First-principles data

HSE06 predicts that the point defect $\mathrm{Cd_{Y}}$ in YAl$_{3}$N$_{4}$ in Cm, no. 8 (ordered alloy) (remark: this charge state isn't settled) has a d$_{min}$(Cd–N), q = +3 of 2.09 Å, a displacement of Cd from the lattice site in charge state +3 of 0.42 Å, a d$_{min}$(Cd–N), q = +2 of 2.04 Å, a displacement of Cd from the lattice site in charge state +2 of 0.61 Å, a d$_{min}$(Cd–N), q = 0 of 2.13 Å and a displacement of Cd from the lattice site in charge state 0 of 0.17 Å.

HSE06 on r2SCAN+rVV10 geometries predicts that Sc-doped rocksalt ZnO with Sc on 8.33% of cation sites and charge-compensating cation vacancies on 4.17% (zero stress, one Zn$_{42}$Sc$_{4}$O$_{48}$ special quasirandom structure (SQS)) (remark: the same calculation in r2SCAN+rVV10 missed its lab check) has an energy above the wurtzite phase of 161.4 meV per formula unit.

binary-encounter-Bethe (BEB) theory on Hartree-Fock orbitals with an ωB97M-V threshold gives gaseous NbF3 (name: niobium trifluoride) (remark: not checked against measurements; a ground state's spin is unsure) a total ionisation cross section σ$_{ion}$ for 10 eV electrons of 0.0728 Å² and a total ionisation cross section σ$_{ion}$ for 12 eV electrons of 0.276 Å².

rev-vdW-DF2//r2SCAN+rVV10 gives the reaction La(OCH3)* + 2 Cl* → La vacancy + LaCl2(OCH3)(g) at a top La atom (originally bonded to 8 Cl) on LaCl3(10-10) (1.96 nm² cell) (remark: not checked against measurements) an E$_{des}$ of the etch product of 4.40 eV.

r2SCAN predicts that a single absorbed water molecule in amorphous Ga$_{2}$O$_{3}$ (as H2O or 2 OH) (charge 0, as two hydroxyls, with O bonded to Ga at 1.89 Å, Ga at 2.10 Å, and O bonded to Ga at 1.87 Å, Ga at 1.90 Å) (remark: a learned potential made the glass) has a wavenumber of the highest harmonic normal mode of the defect in a frozen host of 2320 1/cm and an average Bader charge of those O atoms of -1.32 e.

PBEsol on HSE06 geometries gives a $\mathrm{Bi_{Si}}$-$\mathrm{S_{Si}}$ pair in diamond cubic elemental silicon in Fd$\bar{3}$m, no. 227 (charge 0, spin 1/2, about Cs symmetry, nucleus: Bi with 3 Si at 2.62 Å, part of the defect, 3.82 Å from the atom with the most spin) (remark: probably depends on the cell's size) a Voronoi atomic spin population ρ of 0.008 electrons.

r2SCAN gives interstitially incorporated Ir in amorphous Y$_{2}$Si$_{2}$O$_{7}$ (total charge +1, sample mean over the set of cells) (remark: not checked against measurements; a learned potential made the glass; a lower path may be missing) a migration barrier over 10 Å from the lowest-energy site of 3.12 eV.

HSE06 (partly with r2SCAN force constants) + T-matrix and Boltzmann transport predicts that the point defect $\mathrm{Sn_{In}}$ in ZnInGaO$_{4}$ (IGZO) in R3m, no. 160 (ordered model, q = +1, n$_{def}$ = 1×10²⁰ cm⁻³, T = 300 K, BTE-RTA without phonon-carrier scattering) (remark: the same calculation in r2SCAN missed its lab check on dopants that give free carriers; the defect's scattering is probably a little low; the real, disordered material conducts heat much less well) has a Λ$_{ph}$ at 50% cumulative κ$_{ph}$ of 150 nm.

LAK on r2SCAN geometries gives an O atom (bonded to 3 Ga at 1.80 to 2.05 Å) in amorphous oxide of Ga and Zn in the atomic ratio 5:1 (defect-free, melt-quenched sample 3) (remark: such values missed their lab check; a learned potential made the glass) an oxygen-17 quadrupolar coupling C_Q of 4.27 MHz.

rev-vdW-DF2 predicts that the band of the rock of CH3 bonded to O (2 modes per cell) at the reacting site before the step OMe* → O* + CH3* (earlier: OMe is adsorbed alone) on bare Mo(110) (1.1 nm² cell) (remark: such values missed their lab check in r2SCAN+rVV10) has a harmonic freq. (intensity-weighted avg.) of 1126 1/cm.

B3LYP-D4/C-PCM gives the aqueous cleavage of the Si-N bond of Si(NHSiH3)(NH2)2-NHSiH3 (a cluster model of silicon nitride) by F⁻ with NH4⁺ (3 further explicit waters, etchant at 1 mol/L, its parts already together, associative path) (remark: this method missed its lab check; probably overstates the barrier, as another protonated group would leave first; ωB97M-V's Si-N barriers are far below those from measured etch rates) a Gibbs energy change at 25 °C on going from the structure at the foot of the ωB97M-V barrier to the one at its top of 51.6 kJ mol⁻¹.

r2SCAN+rVV10 predicts that polar orthorhombic (Pca21) Hf0.5Zr0.5O2 with Y on 12.5% of the cation sites and compensating vacancies on 3.12% of the O sites (clamped to the polar phase's (111) plane at 0% biaxial strain, in its own lowest orientation, one quasi-random Hf14Zr14Y4O62 cell) (remark: not checked against measurements) has a shortest pseudocubic lattice parameter of 5.086 Å, a second-longest pseudocubic lattice parameter of 5.134 Å and a longest pseudocubic lattice constant of 5.248 Å.

ωB97M-V/C-PCM//B3LYP-D4 predicts that HF-induced Si-Br cleavage in Si(SiH$_{3}$)$_{3}$-Br (halogen-etched Si cluster model, aqueous) (associative pathway, 4 additional explicit waters, etchant concentration 1 mol/L) (remark: this method missed its lab check; rough, as its top isn't a saddle) has a largest free energy barrier at 25 °C measured from the reactants or any preceding minimum of 36.8 kJ mol⁻¹ and a lg(k/s⁻¹) per bond from Eyring theory at 25 °C and c(etchant) = 1 mol/L of 6.4.

transition-state theory with Eckart tunneling on ωB97M-V//ωB97X-D3(BJ) predicts that the gas-phase abstraction Ru(cod)(CO)3 + OH → Ru(cyclo[CH2CH2CHCHCH2CHCHCH])(CO)3 + H2O (cod: 1,5-cyclooctadiene) (remark: not checked against measurements; overstated, as the saddle lies below the reactants) has a log10 P$_{rxn}$ (per collision, T = 100 °C, high-pressure limit) of -1.1, a log10 P$_{rxn}$ (per collision, T = 200 °C, high-pressure limit) of -1.7, a log10 P$_{rxn}$ (per collision, T = 300 °C, high-pressure limit) of -2.0 and a log10 P$_{rxn}$ (per collision, T = 400 °C, high-pressure limit) of -2.2.

LAK on r2SCAN geometries gives an O atom (bonded to 1 In, 1 Ga and 1 Zn; 3.85 Å from the defect) at an O vacancy (charge 0; the missing O was bonded to 4 In; nearest metals In at 1.8 Å, In at 1.9 Å, In at 2.3 Å, In at 2.8 Å and Zn at 3.8 Å) in amorphous mixed oxide of indium, gallium and zinc in the atomic proportions 3:1:1 (remark: such values missed their lab check; a learned potential made the glass; the structure isn't a minimum in HSE06; includes a lasting rearrangement of the glass) an oxygen-17 quadrupolar coupling C_Q of 5.12 MHz.

optB86b-vdW on r2SCAN geometries gives Mn migration by the interstitial mechanism in ZrC in Fm-3m a magnetic moment of Mn at the transition state of 0 μ_B.

r2SCAN+rVV10 with HSE06 band edges gives the point defect $\mathrm{Sn_{S}}$ in B1 lead sulphide (remark: a lower state may be missing; a charge may not be stable; unreliable, as a larger cell changes the relaxation energy greatly; this method missed its lab check on levels) a structural relaxation energy after a defect of charge -1 captures an electron of 0.14 eV.

HSE06 predicts that a $\mathrm{Si_{Hf}}$-$\mathrm{V_{O}}$ pair in HfSiO$_{4}$ (hafnium orthosilicate) in I4$_{1}$/amd, no. 141 (charge -1, spin 1/2, about C1 symmetry, nucleus: O with 2 Si at 1.67 to 1.76 Å and 1 Hf at 2.23 Å, 1.76 Å from the atom with the most spin) has a Fermi contact hyperfine coupling a$_{iso}$ of ¹⁷O of -13.8 MHz, an axial component of the ¹⁷O hyperfine tensor, (A∥ − A$_{iso}$)/2 of -4.99 MHz, an e²qQ/h for ¹⁷O of 4.42 MHz, a η of 0.52, a Voronoi atomic spin population ρ of 0.026 electrons and a net s-electron spin within the atom's projector augmented-wave sphere of 0.002 electrons.

r2SCAN+rVV10 predicts that the reaction O-H* + SiH3Me → O-SiH2Me* + H2 (first ligand exchange) on hydroxylated m-HfO$_{2}$($\bar{1}$11) slab carrying 2.3 terminal OH and 2.3 bridging OH groups per square nanometre (1.31 nm² supercell) has a position of the slab's highest filled level on the vacuum scale prior to the reaction step of -7.02 eV, a slab LUMO energy relative to vacuum before the reaction step of -2.18 eV, a highest occupied level of the slab relative to the vacuum level after the reaction and removal of any gaseous product of -6.77 eV and an E$_{LUMO}$ of the reacted slab vs. vacuum (any gas-phase product removed) of -2.12 eV.

HSE06-D3(BJ)//r2SCAN+rVV10 gives a neutral Si atom on Ga's site in clean GaP(001)-(2×4) with surface heterodimers (2.36 nm² surface cell) (remark: r2SCAN+rVV10 missed its lab check; the reference's carrier lies at the surface, so it depends on that one's depth) an E(top layer) − E(layer 6) of -0.44 eV, a segregation energy from the sixth atomic layer to the second atomic layer (a fourfold site next to one cation) (negative if favourable) of -0.53 eV, a segregation energy from the sixth atomic layer to the second atomic layer (a fourfold site next to two cations) (negative if favourable) of -0.56 eV, a segregation energy from the sixth atomic layer to the second atomic layer (a threefold site next to one cation) (negative if favourable) of -0.39 eV and an E(layer 4) − E(layer 6) of -0.41 eV.

LDA predicts that wurtzite ZnO with zirconium substituted on 4.17% of cation sites and a compensating cation-vacancy concentration of 4.17% of cation sites (fully relaxed, single Zn$_{44}$Zr$_{2}$O$_{48}$ SQS, single domain) (remark: not checked against measurements) has a piezoelectric coefficient e$_{33}$ of 1.20 C/m2, a piezoelectric coefficient e$_{31}$ of -0.64 C/m2, a piezoelectric coefficient e$_{15}$ of -0.50 C/m2 and a clamped-film piezoelectric coefficient e$_{31}$,f of -1.34 C/m2.

DD-r2SCAN predicts that the point defect $\mathrm{N_{O}}$ in B1 magnesia (overall spin moment 0 μB when the defect charge is +3, 1 μB when it is +2) (remark: it has rearranged away from the named sites; a lower electronic state was found; one charge is never the lowest (negative U); such values missed their lab check) has a relaxation energy in charge state +3, from the equilibrium geometry of charge state +2 of 2.53 eV and a relaxation energy in charge state +2, from the equilibrium geometry of charge state +3 of 4.94 eV.

r2SCAN gives an O atom (bonded to 4 Zn; 2.29 Å from the defect) at an O vacancy holding one H (charge +1; as H on metal; the missing O was bonded to 1 Ga and 3 Zn; nearest metals Ga at 1.7 Å, Zn at 2.0 Å, Zn at 2.3 Å, Zn at 2.4 Å and Zn at 3.4 Å) in amorphous Ga-Zn oxide (Ga:Zn = 1:5) (remark: such values missed their lab check; a learned potential made the glass) an oxygen-17 quadrupolar coupling C_Q of 2.56 MHz and a quadrupole asymmetry parameter η of 0.65.

r2SCAN gives Ir on Zr's site in monoclinic ZrO2 in P21/c (net spin 3 μB at charge +2 and 2 μB at charge +1) (remark: the spin is unsure; such energies were too low in their lab check) a vertical luminescence energy for conduction-band electron capture, initial defect charge +2 of 2.77 eV.

transition-state theory on r2SCAN+rVV10 predicts that a single gold adatom at a close-packed step of Ir(100) (remark: this method missed its lab check on barriers) has a hopping rate per path for step descent at 25 °C of 1.1 s⁻¹, a hopping rate per path for step descent at 100 °C of 320 s⁻¹, a hopping rate per path for step descent at 250 °C of 210000 s⁻¹ and a hopping rate per path for step descent at 400 °C of 7.5e+06 s⁻¹.

HSE06 ΔSCF on r2SCAN geometries predicts that a Zn atom (with a share of the trapped electrons; neighbours O at 1.98, 2.03 and 2.08 Å; nearest metal Zn at 2.86 Å; 4.31 Å from the defect) at interstitial H (charge -1; as a hydroxyl; nearest metals In at 2.4 Å, In at 2.5 Å, Zn at 2.6 Å, Zn at 2.8 Å and In at 3.0 Å) in amorphous oxide of In and Zn in the atomic ratio 1:3 (remark: not checked against measurements; a learned potential made the glass; it may ionize in a larger cell; metals trap two of the electrons, and in HSE06 such forms are almost never as stable as charge +1; without the cell's charged background, about 0.2 eV higher per unit of positive charge) has a ΔE$_{B}$(Zn 2p) with respect to the pristine-film Zn average of -0.29 eV.

r2SCAN ΔSCF gives an O atom (neighbours Zn at 1.97 Å (which has 4 O), In at 2.11 Å (5 O), In at 2.18 Å (6 O), In at 2.61 Å (4 O); 2.88 Å from the defect) at an O vacancy with one H 2.0 Å away (charge -1; as H on metal; the missing O was bonded to 1 In and 3 Zn; the metals nearest to the vacant site are In at 1.6 Å, Zn at 1.9 Å, Zn at 2.1 Å, Zn at 2.6 Å and Zn at 3.3 Å) in amorphous In-Zn oxide (In:Zn = 1:1) (remark: not checked against measurements; a learned potential made the glass; it may ionize in a larger cell; metals trap two of the electrons, and in HSE06 such forms are almost never as stable as charge +1; without the cell's charged background, about 0.2 eV higher per unit of positive charge) a ΔE$_{B}$(O 1s) with respect to the pristine-film O average of -0.20 eV.

dielectric-dependent range-separated hybrid r2SCAN gives N adsorbed on free-standing monolayer 1T-HfSe$_{2}$ (remark: the same atoms are lower as another defect; such values missed their lab check) a transition level ε(+1/0) measured from the VBM of 0.61 eV, a transition level ε(+1/0) measured down from the CBM of 1.44 eV and a position of the +1/0 defect transition level relative to E$_{vac}$ of -5.88 eV.

HSE06 predicts that a normally bonded Si-N pair near the polar-face 4H-SiC/nitrided SiO$_{2}$ interface (0.3 Å into the amorphous SiO2 from interface 1, the Si face, (0001), of 4H-SiC against nitrided SiO2, total charge 0, reaction: among the atoms of Si-N + HCl, a step that breaks Si-C and Cl-H and forms Si-Cl, Si-C and N-H) (remark: one path at one site in one model; a more direct path may be much lower; more than one step, with one saddle converged; not checked against measurements) has an E$_{TS}$ relative to neutral site + HCl(g) of 2.40 eV.

optB86b-vdW on r2SCAN geometries predicts that $\mathrm{Cr_{i}}$ diffusion in MoSi$_{2}$ (moly disilicide) in I4/mmm, no. 139 (remark: not checked against measurements) has an activation energy for migration within the (001) plane of 1.13 eV and an activation energy for migration in three dimensions of 1.43 eV.

r2SCAN+rVV10 gives MeOH adsorbed on β-Si3N4(10-10) with 4.5 NH2 and 4.5 NH per nm² (intact molecule, surface coverage 0.76 nm^-2) (remark: not checked against measurements) an E$_{slab}$+ads − E$_{slab}$ − E$_{ads}$,free of -0.68 eV.

r2SCAN on HSE06 geometries predicts that a $\mathrm{Ag_{Zn}}$-$\mathrm{H_{i}}$ pair in zincite (zinc(II) oxide) (charge +1, spin 1/2, about Cs symmetry, nucleus: Zn with 4 O at 1.94 to 2.01 Å, 3.03 Å from the atom with the most spin, mean of 2 alike) (remark: sensitive to the k-mesh; the sign means little, as η is near 1) has a C$_{Q}$(⁶⁷Zn) of 9.59 MHz.